First-principles data

At the DFT (r2SCAN) level, a (112) slab of ZrCuSn2 (space group P4/nmm, No. 129) shows a surface energy of 1.1 J/m2. According to DFT (r2SCAN), a (11-20) slab of Mg2IrGa3 (space group P6_3/mmc, No. 194) has a work function of 4.1 eV.